an aminated monoclinic HfO2(001) slab (bridging NH2: 3.8 nm⁻², bridging OH: 3.8 nm⁻²) with 3.8 HF nm⁻² adsorbed (lateral cell area of 1.05 nm²) was studied in r2SCAN+rVV10 (remark: a rebuilt layer, which a real surface needn't reach; from a provisional projection; the starting surface has a lower form), where its pre-modification mean ICOHP of the back bonds to Hf that survive, at surface N that becomes bonded to 1 added H equals -4.45 eV and its final-state average ICOHP of the unbroken back bonds to Hf of surface N atoms having 1 added H neighbours equals -3.02 eV.